{"formula": "Ge4SSeTe2", "sg": "Pm", "xc": "HSE06@PBE", "theoretical direct gap E_g,dir [eV]": 1.037}
{"formula": "Hf3S2Se3Te", "sg": "P3m1", "case": "(0001) plane strained biaxially by +1.2%", "xc": "PBE+D3(BJ)", "average volume per atom [Å³ per atom]": 24.4}